DFT results

| formula | space group | case | theory | G [GPa] | Young's modulus (Y) [GPa] | measured |
|---|---|---|---|---|---|---|
| Sc4Ni3Be3Si2 | No. 38 | - | DFT (PBE) | 75 | 187 | - |
| weissbergite (thallium antimony disulfide) | - | - | r2SCAN meta-GGA | 8 | 21 | - |
| RuOsVO6 | No. 102 | - | r2SCAN meta-GGA | 108 | 286 | - |
| MnB4 | Pnnm | - | r2SCAN meta-GGA | 263 | 601 | - |
| Re3PtB5 | No. 156 | - | DFT (PBE) | 126 | 332 | - |
| LiCrGe2O6 | No. 15 | - | r2SCAN meta-GGA | 66 | 166 | - |
| AgBi2O2Cl3 | I4/mmm | - | r2SCAN+rVV10 | 19.5 | 52.5 | - |
| La3Ni2B14 | No. 139 | - | r2SCAN meta-GGA | 111.9 | 277 | - |
| sodium rhenate(VII) | No. 215 | - | r2SCAN meta-GGA | 6.4 | 18 | - |
| monoclinic CoGe | C2/m | - | r2SCAN meta-GGA | 96 | 241 | - |
| KNb3O2N4 | No. 15 | - | r2SCAN+rVV10 | 36 | 94 | - |
| Lu4Ni3O9 | No. 2 | - | r2SCAN meta-GGA | 58 | 154 | - |
| TiCuGe | P63/mmc | - | r2SCAN meta-GGA | 80 | 203 | - |
| BaBeO2 | No. 64 | - | r2SCAN meta-GGA | 38 | 101 | - |
| Heusler GdAu2In | - | - | DFT (PBE) | 19.7 | 55 | - |
| ScCuGe | No. 160 | - | r2SCAN meta-GGA | 70 | 172 | - |
| C11b Ti2Pd | - | - | DFT (PBE) | 62 | 162 | - |
| Lu2Rh6B | No. 225 | - | r2SCAN meta-GGA | 93 | 241 | - |
| CaTa2O5Cl2 | No. 139 | - | r2SCAN+rVV10 | 42 | 102 | - |
| calcium boride | No. 221 | spin-paired calculation | r2SCAN meta-GGA | 92 | 231 | CaB6 (Pm-3m): Young's modulus 451.11 GPa (293 K) |
| NaZn4As3 | No. 160 | - | r2SCAN meta-GGA | 23 | 61 | - |
| L21 GdPd2In | - | - | r2SCAN meta-GGA | 27 | 74 | - |
| Zn2Ru5Se10S2 | No. 31 | - | r2SCAN meta-GGA | 74 | 185 | - |
| GdRu | Pm-3m | - | r2SCAN meta-GGA | 45 | 119 | - |